Calculated properties

| formula | system | functional | remark | result |
|---|---|---|---|---|
| amorphous In-Zn oxide (In:Zn = 1:1) | O atom (bonded to 3 In and 1 Zn; 2.67 Å from the defect) at an O vacancy with one H 2.0 Å away (charge -1; as H on metal; the missing O was bonded to 1 In and 3 Zn; the metals nearest to the vacant site are In at 1.6 Å, Zn at 1.9 Å, Zn at 2.1 Å, Zn at 2.6 Å and Zn at 3.3 Å) | r2SCAN | such values missed their lab check; a learned potential made the glass; it may ionize in a larger cell; metals trap two of the electrons, and in HSE06 such forms are almost never as stable as charge +1 | oxygen-17 quadrupolar coupling C_Q -2.85 MHz; EFG asymmetry parameter η 0.76 |
| amorphous InGaZnO4 of low density (5.53 g/cm³) | O atom (bonded to 1 Ga and 2 Zn; 2.27 Å from the defect) at an O vacancy with one H 4.3 Å away (charge +1; as H on metal; the missing O was bonded to 3 Ga and 1 Zn; the metals nearest to the vacant site are Ga at 2.1 Å, Zn at 2.2 Å, Ga at 2.4 Å, Ga at 2.5 Å and Ga at 3.1 Å) | HSE06 on r2SCAN geometries | such values missed their lab check; a learned potential made the glass; the structure isn't a minimum in HSE06 | oxygen-17 quadrupolar coupling C_Q 4.89 MHz |
| a-InGaO (In:Ga = 1:1) | O atom (bonded to 2 In and 1 Ga; 2.87 Å from the defect) at an O vacancy (charge +2; the missing O was bonded to 2 In and 1 Ga; nearest metals In at 2.3 Å, In at 2.4 Å, Ga at 3.3 Å, In at 3.4 Å and In at 3.6 Å) | HSE06 on r2SCAN geometries | such values missed their lab check; a learned potential made the glass | oxygen-17 quadrupolar coupling C_Q 6.76 MHz |
| amorphous In-Ga-Zn-O (In:Ga:Zn = 2:1:2) | O atom (bonded to 1 In, 1 Ga and 1 Zn; 3.19 Å from the defect) at an O vacancy holding one H (charge +1; as H on metal; the missing O was bonded to 2 In and 1 Ga; nearest metals In at 2.0 Å, Ga at 2.0 Å, In at 2.1 Å, Ga at 3.2 Å and Zn at 3.6 Å) | LAK on r2SCAN geometries | such values missed their lab check; a learned potential made the glass; includes a lasting rearrangement of the glass; the sign means little, as η is near 1 | oxygen-17 quadrupolar coupling C_Q 4.18 MHz |